Simulation summary

LiCo2Ni5 (P4/mmm) | DFT (r2SCAN) | mean atomic volume 10.6 Å3/atom